When the C1 Si4(11-20) surface [R3m, rhombohedral] (t_film = 7.0 Å) is calculated with r²SCAN, the mean nearest-neighbour distance is 2.085 angstrom, the slab thickness between the outermost nuclei is 6.665 angstrom and the shortest nearest-neighbor distance is 1.794 angstrom.